GaN (gallium mononitride), pair made of silicon substituting for gallium and calcium substituting for gallium (Si_Ga–Ca_Ga), charge +1, spin 1/2, about C1 symmetry, nucleus: Ga with 4 N at 1.92 to 1.98 Å, 1.98 Å from the atom with the most spin by PBEsol on HSE06 geometries => CQ(⁶⁹Ga) 16.3 MHz, N↑ − N↓ in the atom's Voronoi cell 0.000 electrons